| Compound | Space group | System | Method | Remark | Result |
|---|---|---|---|---|---|
| the reaction (Cp)* → cyclo[CCHCHCHCH]* + H* on Si-terminated MnP-type RhSi(011) (axes b < a < c) precovered with 12.6 Si per nm² | - | 1.58 nm² cell | rev-vdW-DF2 | this method missed its lab check on clean surfaces' barriers; the surface itself rearranges; the barrier may be too high, as the path starts above the reactants' lowest state; the search may have missed a lower arrangement of the layer | intrinsic activation energy of the surface step, from the adsorbed reactant 1.25 eV; activation energy of the reverse reaction from the separately adsorbed products 1.34 eV |
| clean AlN(10$\bar{1}$0) | - | C atom (bonded to O and W, and to N of the surface; C-O 1.29 Å, C-W 2.20 Å, C-surface N 1.44 Å) of intact adsorbed W(CO)6, coverage = 1.08/nm2 | r2SCAN ΔSCF on r2SCAN+rVV10 geometries | its lab check passed, but had no case like this; at best metastable, as a reacted form is lower; a bond of the surface opens; less sure, as electrons probably drifted into a level that the hole pulls down | C 1s binding energy (referenced to the vacuum level of the adsorbate-free surface, calibrated to one measured line) 291.20 eV |
| C | P6$_{3}$/mmc, No. 194 | graphite-type structure, (10$\bar{1}$0)[$\bar{1}$2$\bar{1}$0] shear, all other stress components relaxed | rev-vdW-DF2 | past the first instability in r2SCAN+rVV10 | τ$_{true}$(γ = 21%) 83.9 GPa; τ$_{true}$(γ = 22.8%) 89.7 GPa; τ$_{true}$(γ = 24.5%) 95.0 GPa; τ$_{true}$(γ = 28%) 104.1 GPa; τ$_{true}$(γ = 31.5%) 107.7 GPa; τ$_{true}$(γ = 35%) 106.5 GPa |
| free-standing HfO$_{2}$ slab (parent phase: antipolar orthorhombic Pbca, orientation: (001), cation layers: 4) | - | indexing cell: 10.0 × 5.2 × 5.0 Å, adsorbates: none | one-shot HSE06 on r2SCAN+rVV10 orbitals and geometries | not checked against measurements; it may have no barrier to the lower form; only metastable | surface energy σ (mean of both faces) 1.75 J/m2; E − E(bulk monoclinic P21/c) 766.2 meV per cation |